Computed values

the calcium zinc phosphide CaZn2P2 (space group P-3m1, #164) was studied in r2SCAN+rVV10, where its total magnetic moment per atom equals 0.0 μ_B/atom.

Within DFT-r2SCAN, the Ho-Cu-Al compound HoCuAl2 (space group R-3m, #166) (remark: 4f moments left out) is found to have a total magnetic moment per atom of 0.0 μ_B/atom.

Within DFT-r2SCAN, ordered K0.5Li0.5F (space group Pnma, #62) is found to have a total magnetic moment per atom of 0.0 μ_B/atom.

BaSbH (space group P4/nmm) was studied in r2SCAN+rVV10, where its total magnetic moment per atom equals 0.0 μ_B/atom.

Within r2SCAN+rVV10, LaCBr (space group C2/m, #12) is found to have a total magnetic moment per atom of 0.0 μ_B/atom.

Within DFT-r2SCAN, the yttrium molybdenum boride YMoB4 (space group Cmmm, #65) is found to have a total magnetic moment per atom of 0.0 μ_B/atom.

half-Heusler TiIrSb (space group F-43m) was studied in r2SCAN+rVV10, where its total magnetic moment per atom equals 0.0 μ_B/atom.

Within DFT-r2SCAN, CaCdB8O14 (space group Pm, #6) is found to have a total magnetic moment per atom of 0.0 μ_B/atom.

the Y-Rh-Ga compound YRhGa (space group Pnma, #62) was studied in DFT-r2SCAN, where its total magnetic moment per atom equals 0.0 μ_B/atom.

HfN (space group P63/mmc) was studied in DFT-r2SCAN, where its total magnetic moment per atom equals 0.0 μ_B/atom.

HfMoAl (space group Cmcm) was studied in DFT-r2SCAN, where its total magnetic moment per atom equals 0.0 μ_B/atom.

KLaGeS4 (space group P21, #4) was studied in r2SCAN+rVV10, where its total magnetic moment per atom equals 0.0 μ_B/atom.

Within DFT (LDA), the K-Au-Zn compound KAuZn2 (space group R-3m, #166) is found to have a total magnetic moment per atom of 0.0 μ_B/atom.

Within r2SCAN+rVV10, the Na-Li-Bi compound Na3Li2Bi4 (space group I4/mmm, #139) is found to have a total magnetic moment per atom of 0.0 μ_B/atom.

Within optB86b-vdW, TeI3Br (space group Immm, #71) is found to have a total magnetic moment per atom of 0.0 μ_B/atom.

Within DFT-r2SCAN, the titanium platinum silicide TiPtSi (space group F-43m, #216) is found to have a total magnetic moment per atom of 0.0 μ_B/atom.

the Sr-Hg-Pb compound Sr2Hg3Pb (space group P3m1, #156) was studied in DFT-r2SCAN, where its total magnetic moment per atom equals 0.0 μ_B/atom.

BaZrTeS2 (space group P4/nmm, #129) was studied in r2SCAN+rVV10, where its total magnetic moment per atom equals 0.0 μ_B/atom.

iron cyanamide (space group P63/mmc, #194) was studied in DFT-r2SCAN, where its total magnetic moment per atom equals 0.0 μ_B/atom.

Within DFT-r2SCAN, NaCaPt2P2 (space group P-3m1) is found to have a total magnetic moment per atom of 0.0 μ_B/atom.

V2HO (space group R-3m) was studied in DFT-r2SCAN, where its total magnetic moment per atom equals 0.0 μ_B/atom.

the lithium praseodymium bromide Li2PrBr3 (space group R3m, #160) was studied in DFT-r2SCAN (remark: 4f moments left out), where its total magnetic moment per atom equals 0.0 μ_B/atom.

MoO3-II (space group P21/m) was studied in vdW-DF-cx, where its total magnetic moment per atom equals 0.0 μ_B/atom.

Within DFT-r2SCAN, Li2AlO2F (space group P-3m1, #164) is found to have a total magnetic moment per atom of 0.0 μ_B/atom.

NaAgSi (space group F-43m) was studied in DFT-r2SCAN, where its total magnetic moment per atom equals 0.0 μ_B/atom.

potassium nitrite (space group Cm, #8) was studied in r2SCAN+rVV10, where its total magnetic moment per atom equals 0.0 μ_B/atom.

Within DFT-r2SCAN, tantalum(IV) selenide (space group C2/m, #12) is found to have a total magnetic moment per atom of 0.0 μ_B/atom.

the Y-Hg-Tl-Pb compound YHgTlPb (space group P42/mmc, #131) was studied in DFT-r2SCAN, where its total magnetic moment per atom equals 0.0 μ_B/atom.

Sr3YSbTe3 (space group P4/mmm, #123) was studied in r2SCAN+rVV10, where its total magnetic moment per atom equals 0.0 μ_B/atom.

Within DFT-PBEsol, TaRh2B2 (space group P31) is found to have a total magnetic moment per atom of 0.0 μ_B/atom.

the vanadium technetium oxide VTcO6 (space group P1, #1) was studied in DFT-r2SCAN, where its total magnetic moment per atom equals 0.0 μ_B/atom.

Within DFT-r2SCAN, LaAcO2Te (space group Cmcm, #63) is found to have a total magnetic moment per atom of 0.0 μ_B/atom.